Calculated properties

DFT-r2SCAN predicts that an O atom (bonded to 2 Ga and 1 Zn; 3.95 Å from the defect) at interstitial H (charge -1; as H on metal; nearest metals Ga at 1.6 Å, Ga at 2.7 Å, Ga at 3.2 Å, Ga at 3.2 Å and Zn at 3.4 Å) in amorphous oxide of Ga and Zn in the atomic ratio 5:1 (remark: not checked against measurements; a learned potential made the glass; usually not the lowest form at this charge; includes a lasting rearrangement of the glass; without the cell's charged background, about 0.2 eV higher per unit of positive charge; with the core hole its sign may differ) has an O 1s binding energy shift in the initial-state approximation, relative to the O mean in the pristine film of 0.09 eV and an initial-state chemical shift of the O 1s XPS binding energy from the same atom's defect-free value of -0.10 eV.